Simulation summary

compound & symmetry & system & theory & remark & result \\
\hline
TiGe$_2$O$_6$ & P$\bar{3}$1m, no. 162 & constrained to the TiSn$_2$O$_6$ lattice & PBEsol & - & lowest optical phonon at the zone centre (negative if imaginary) -278.6 cm⁻¹; mean electronic relative permittivity 7.099; long-wavelength refractive index (mean over directions) 2.664; birefringence (extraordinary less ordinary index) 0.070 \\
Cu$_2$ScAlCl$_8$ & C2, no. 5 & - & r2SCAN & doubtful & hole mass (harmonic mean over directions) 7.315 m_e \\
Mg$_6$IrRh$_2$ & P$\bar{3}$m1, no. 164 & - & PBEsol & without LO-TO splitting & highest zone-center phonon frequency 339 cm-1 \\
RbNiSbF$_6$ & P3, no. 143 & - & r2SCAN+rVV10 & doubtful: it relaxed to a cell whose proportions differ from the given one's by over 8% & net magnetic moment 0.22 μB/atom \\
BaAs$_2$Sb & C2/m, no. 12 & - & PBEsol & - & shear modulus (Hill average) 17.10 GPa; Young's modulus (Hill average) 44.15 GPa; Poisson's ratio (Hill average) 0.291; longitudinal speed of sound in a polycrystal 3.163 km/s; transverse speed of sound in a polycrystal 1.718 km/s; elastic Debye temperature 185.1 K \\
RhCuAl$_4$ & P3m1, no. 156 & - & r2SCAN & - & density of states within about 0.2 eV of the Fermi level 0.379 states/eV per atom; Drude plasma energy (mean over directions) 6.713 eV; Drude plasma energy (in the basal plane) 6.688 eV; Drude plasma energy (along c) 6.764 eV; resistivity times mean free path, ρλ (mean over directions) 10.01 10⁻¹⁶ Ω m²; resistivity times mean free path, ρλ (in the basal plane) 10.03 10⁻¹⁶ Ω m² \\
K$_2$CaH$_3$F & Immm, no. 71 & (001) plane strained biaxially by +1% & AK13 & - & calculated smallest direct gap 6.176 eV \\
LaAgCu$_4$ & F$\bar{4}$3m, no. 216 & - & HSE06 & - & formation energy -0.18 eV/atom \\
WRuAg$_2$ & I$\bar{4}$m2, no. 119 & - & revTPSS & doubtful: it includes the strain energy of another functional's geometry & formation energy 0.57 eV/atom \\
ZnTa2N4 & Fd-3m & - & HISS & - & mean electron effective mass 0.28 m_e \\
Hf$_2$Ir$_2$BiSb & P$\bar{4}$m2, no. 115 & - & r2SCANh & - & volume 21.2 Å³/atom \\
Nb$_4$Ni$_4$SiGe$_3$ & I4mm, no. 107 & uniaxial strain ∥ [110]: -0.75% & PBEsol & without LO-TO splitting & highest zone-center phonon frequency 402 cm-1 \\
antiperovskite Co$_3$InN & - & - & HSE06 & - & calculated band gap 0.00 eV \\
NbMoPtAl5 & Pmm2 & - & PBEsol & - & density of states within about 0.2 eV of the Fermi level 0.430 states/eV per atom; shear modulus (Hill average) 89.77 GPa; Young's modulus (Hill average) 226.1 GPa; Poisson's ratio (Hill average) 0.259; longitudinal speed of sound in a polycrystal 6.239 km/s; transverse speed of sound in a polycrystal 3.556 km/s \\
Ga$_2$S$_2$Te & Cc, no. 9 & - & HSE06 & - & lowest optical phonon at the zone centre (negative if imaginary) 55.85 cm⁻¹ \\
YTlSnI6 & P312 & - & PET-OMat-S (machine-learned potential) & - & lowest optical phonon at the zone centre (negative if imaginary) 15.69 cm⁻¹ \\
MgCd$_2$ZnSO$_3$ & Pm, no. 6 & uniaxial strain ∥ [010]: -0.8% & r2SCAN & - & volume 15.7 Å³/atom \\
Sr4SnP & P4/mmm & - & PBEsol & - & resistivity times mean free path, ρλ (in the basal plane) 41.20 10⁻¹⁶ Ω m²; resistivity times mean free path, ρλ (along c) 33.26 10⁻¹⁶ Ω m²; Poisson's ratio (Hill average) 0.270; longitudinal speed of sound in a polycrystal 3.762 km/s; transverse speed of sound in a polycrystal 2.111 km/s; elastic Debye temperature 212.2 K \\
CdSrICl3 & R3m & - & PBEsol & - & lowest optical phonon at the zone centre (negative if imaginary) 14.72 cm⁻¹; mean electronic relative permittivity 3.420; long-wavelength refractive index (mean over directions) 1.849; birefringence (extraordinary less ordinary index) -0.181 \\
Be$_5$Pt & F$\bar{4}$3m, no. 216 & (001) plane strained biaxially by -3.6% & PET-OMat-S (machine-learned potential) & - & volume 8.4 Å³/atom \\
α-zirconium monosilicide & - & - & r2SCAN+rVV10 & - & density of states within about 0.2 eV of the Fermi level 0.239 states/eV per atom \\
AuCd$_2$Ga & R3m, no. 160 & constrained to the AuIn$_2$Ga lattice & HSE06 & - & density of states within about 0.2 eV of the Fermi level 0.332 states/eV per atom; mean Fermi velocity 11.51 10⁵ m/s \\
Y$_2$TiAl$_9$ & P$\bar{3}$m1, no. 164 & - & r2SCAN & - & bulk modulus 89 GPa \\
SrBi$_2$HfO$_6$ & R3, no. 146 & under an applied pressure of 9 GPa & PBEsol & without LO-TO splitting & highest zone-center phonon frequency 656 cm-1 \\